## oxygen adatom on a single layer of WSi2N4 in vacuum, with no substrate
r²SCAN+rVV10 + spin-orbit coupling results
remark: an unsure charge correction; such values missed their lab check
transition level above valence band (-1/-2): 1.44 eV
transition level below conduction band (-1/-2): 0.79 eV
transition level relative to the vacuum level (-1/-2): -3.78 eV

## oxygen interstitial (O_i) in a-In-Ga-Zn-O with In:Ga:Zn = 1:2:1, at a site where it rests at charge 0 as a peroxide ion, with O bonded to Zn at 2.04 Å, Zn at 2.04 Å, Zn at 2.05 Å, and O bonded to Ga at 2.01 Å, In at 2.20 Å
r²SCAN results
remark: a learned potential made the glass; not checked against measurements, and a related check on crystals missed; one site in one model; includes a lasting rearrangement of the glass
transition level above valence band (0/-2): 0.63 eV

## γ-indium monoselenide, nitrogen interstitial
HSE results
remark: a lower state may be missing; this method missed its lab check
transition level above valence band (0/-1): 0.34 eV
transition level below conduction band (0/-1): 0.82 eV

## InGaZnO4 (P2/m), Co on Ga's site, with its cations ordered, net spin 3 μB at charge +1 and 4 μB at charge 0
DD-r²SCAN results
remark: the spin is unsure
transition level above valence band (+1/0): 0.64 eV
transition level below conduction band (+1/0): 3.44 eV

## HfZrO4 (HZO) (Cmmm, No. 65), substitutional arsenic impurity at the oxygen site, on the 4g site with 1 Hf + 2 Zr neighbours at a mean 2.10 Å
DD-RSH-CAM results
remark: this method missed its lab check
transition level above valence band (+3/-1): 4.03 eV
transition level below conduction band (+3/-1): 2.43 eV

## P on Se's site in free-standing monolayer 1T-ZrSe2
r²SCAN+rVV10 results
remark: depends on the cell's size; such values missed their lab check
transition level above valence band (+2/+1): -0.39 eV
transition level below conduction band (+2/+1): 1.23 eV
transition level relative to the vacuum level (+2/+1): -6.38 eV

## rutile germania (P42/mnm, No. 136), fluorine-vacancy pair (F_O–V_O), in its lowest form at each charge
DD-r²SCAN results
remark: the pair may not be bound; its two charges lie on unlike sites or axes; not checked against measurements
transition level above valence band (+3/+1): 2.81 eV
pressure coefficient of the transition level's height above the valence band (+3/+1): -7 meV/GPa
pressure coefficient of the transition level's depth below the conduction band (+3/+1): 59 meV/GPa

## P substituting for Se in free-standing monolayer 1T-SnSe2
r²SCAN+rVV10 + spin-orbit coupling results
remark: one charge is never the lowest in HSE06 (negative U); such values missed their lab check
transition level above valence band (0/-1): 0.55 eV
transition level below conduction band (0/-1): 0.53 eV
transition level relative to the vacuum level (0/-1): -5.75 eV

## B3 aluminum antimonide, substitutional cobalt impurity at the aluminum site
HSE results
remark: spin-orbit coupling matters here, and is left out; may be too deep; less sure for a partly filled d or f shell; a charge may not be stable; this method missed its lab check
transition level above valence band (-1/-2): 1.74 eV
transition level below conduction band (-1/-2): 0.02 eV

## B4 zinc(II) oxide, substitutional palladium impurity at the zinc site, net spin 2 μB at charge +2 and 3 μB at charge +1
HISS results
remark: this method missed its lab check
transition level above valence band (+2/+1): 0.30 eV
transition level below conduction band (+2/+1): 3.16 eV

## tetragonal zirconium dioxide, tungsten interstitial
G0W0@r²SCAN + r²SCAN relaxation energies results
remark: a lower state may be missing; spin-orbit coupling matters here, and is left out; less sure for a partly filled d or f shell; an unsure finite-size correction; the host's gap may be too narrow; not converged with the cell's size; not checked against measurements
transition level above valence band (+4/+2): 2.91 eV

## monoclinic HfO2 (P21/c), Ir on Hf's site, net spin 1 μB at charge -4 and 0 μB at charge -5, in a metastable form at charge -5
HSE results
remark: one charge is never the lowest (negative U); an unsure charge correction
transition level above valence band (-4/-5): 5.26 eV
transition level below conduction band (-4/-5): 0.46 eV

## α-silicon nitride, substitutional palladium impurity at the silicon site, on the 6c site with 4 N neighbours at a mean 1.74 Å
DD-RSH-CAM results
remark: less sure for a partly filled d or f shell; a charge may not be stable; the carriers may be the host's own
transition level above valence band (+2/+1): 0.14 eV
transition level below conduction band (+2/+1): 7.11 eV

## diamond cubic silicon, arsenic–vacancy pair (E center) (As_Si–V_Si), net spin 0 μB at charge +1 and 1 μB at charge 0
HISS results
remark: this method missed its lab check
transition level above valence band (+1/0): 0.31 eV
transition level below conduction band (+1/0): 1.11 eV

## Ta_W–H_ad defect pair in a free-standing trigonal-prismatic (2H) WS2 monolayer
HSE results
remark: the same atoms are lower as another defect; a charge is only barely stable; such values missed their lab check
transition level above valence band (0/-1): 2.34 eV
transition level below conduction band (0/-1): 0.02 eV
transition level relative to the vacuum level (0/-1): -3.77 eV

## 4H-SiC (P63mc), Se on C's site, on the hexagonal site of C, net spin 0 μB at charge +2 and 1 μB at charge +1
HSE results
transition level above valence band (+2/+1): 2.51 eV
transition level below conduction band (+2/+1): 0.63 eV

## W substituting for Se in an isolated 2H-WSe2 monolayer biaxially stretched by 2%
r²SCAN+rVV10 results
remark: such values missed their lab check
transition level above valence band (0/-1): 1.25 eV
transition level below conduction band (0/-1): 0.21 eV
transition level relative to the vacuum level (0/-1): -4.19 eV

## interstitially incorporated Cu in amorphous ZrO2, mean over cells' lowest sites
DD-PBE0 on r²SCAN geometries results
remark: not checked against measurements; a learned potential made the glass
transition level above valence band (+2/+1): 2.72 eV

## alpha-aluminium fluoride, molybdenum interstitial
DD-RSH-CAM results
remark: a lower state may be missing; less sure for a partly filled d or f shell; the carriers may be the host's own; a charge may not be stable; the host's gap may be too wide; this method missed its lab check
transition level above valence band (+4/+3): 3.59 eV
transition level below conduction band (+4/+3): 11.92 eV

## wurtzite GaN (P63mc), Ge on N's site, net spin 2 μB at charge +3 and 3 μB at charge +2
HISS results
remark: one charge is never the lowest (negative U); the same atoms are lower as another defect; the spin is unsure; this method missed its lab check
transition level above valence band (+3/+2): 0.56 eV
transition level below conduction band (+3/+2): 3.50 eV

## Ge4Se3S (P-1, No. 2), substitutional copper impurity at the germanium site, an ordered alloy, on the 2i site with 1 S + 2 Se neighbours at a mean 2.53 Å
r²SCAN+rVV10 with HSE06 band edges results
remark: less sure for a partly filled d or f shell; a charge may not be stable; this method missed its lab check
transition level above valence band (-1/-3): 1.41 eV
transition level below conduction band (-1/-3): 0.05 eV

## α-aluminum oxide, substitutional osmium impurity at the aluminum site, net spin 3 μB at charge +2 and 2 μB at charge +1
DD-r²SCAN results
transition level above valence band (+2/+1): 3.17 eV
transition level below conduction band (+2/+1): 6.98 eV

## vacancy of Pt beside a vacancy of Se in free-standing monolayer 1T-PtSe2
r²SCAN+rVV10 + spin-orbit coupling results
remark: such values missed their lab check
transition level above valence band (+1/0): 0.03 eV
transition level below conduction band (+1/0): 1.36 eV
transition level relative to the vacuum level (+1/0): -5.72 eV
transition level above valence band (0/-1): 1.11 eV
transition level below conduction band (0/-1): 0.28 eV
transition level relative to the vacuum level (0/-1): -4.64 eV

## Si2ON2 (disilicon dinitride oxide) (Cmc21, No. 36), palladium interstitial
r²SCAN with HSE06 band edges results
remark: a lower state may be missing; less sure for a partly filled d or f shell; an unsure finite-size correction; the host's gap may be too narrow
transition level above valence band (+2/+1): 0.68 eV
transition level below conduction band (+2/+1): 5.93 eV